crystal; space group; case; functional; electronic DOS in a window of about ±0.2 eV centered on the Fermi energy [states/eV per atom]; E(ε) − E(0) [meV per atom]; average of the two in-plane principal stresses (tension taken as positive) [GPa]
V1 W3; Cmmm, #65; +1% biaxial strain in the (001) plane; DFT-PBE; 0.497; 4.622; 4.504